Calculated properties

Calculations on gaseous GaCl(NEt2) (name: chloro(diethylamido)gallium) with G0W0@ωB97X-D3(BJ)//ωB97X-D3(BJ) (remark: not checked against measurements) yield an ionisation energy of occupied level 7, counted from the highest, degenerate levels grouped of 12.4 eV, an ionisation energy of occupied level 8, counted from the highest, degenerate levels grouped of 12.8 eV, an ionisation energy of occupied level 9, counted from the highest, degenerate levels grouped of 13.2 eV, an ionisation energy of occupied level 10, counted from the highest, degenerate levels grouped of 13.7 eV, an ionisation energy of occupied level 11, counted from the highest, degenerate levels grouped of 13.8 eV and an ionisation energy of occupied level 12, counted from the highest, degenerate levels grouped of 14.2 eV.
With G0W0@ωB97X-D3(BJ)//ωB97X-D3(BJ), we obtain for gaseous OtBu (name: tert-butoxyl radical) (remark: not checked against measurements) an ionisation energy of occupied level 7, counted from the highest, degenerate levels grouped of 13.5 eV, an ionisation energy of occupied level 8, counted from the highest, degenerate levels grouped of 13.6 eV, an ionisation energy of occupied level 9, counted from the highest, degenerate levels grouped of 13.6 eV, an ionisation energy of occupied level 10, counted from the highest, degenerate levels grouped of 14.4 eV, an ionisation energy of occupied level 11, counted from the highest, degenerate levels grouped of 14.7 eV and an ionisation energy of occupied level 12, counted from the highest, degenerate levels grouped of 15.5 eV.
Calculations on gaseous ScH2(NH2) (name: amidodihydridoscandium) with G0W0@ωB97X-D3(BJ)//ωB97X-D3(BJ) (remark: not checked against measurements) yield an ionisation energy of occupied level 7, counted from the highest, degenerate levels grouped of 39.3 eV.
With G0W0@ωB97X-D3(BJ)//ωB97X-D3(BJ), we obtain for gaseous VCl3(OSiMe3) (name: trichloro(trimethylsiloxo)vanadium) (remark: not checked against measurements) an ionisation energy of occupied level 7, counted from the highest, degenerate levels grouped of 12.6 eV, an ionisation energy of occupied level 8, counted from the highest, degenerate levels grouped of 12.9 eV, an ionisation energy of occupied level 9, counted from the highest, degenerate levels grouped of 12.9 eV, an ionisation energy of occupied level 10, counted from the highest, degenerate levels grouped of 13.4 eV, an ionisation energy of occupied level 11, counted from the highest, degenerate levels grouped of 13.6 eV and an ionisation energy of occupied level 12, counted from the highest, degenerate levels grouped of 13.7 eV.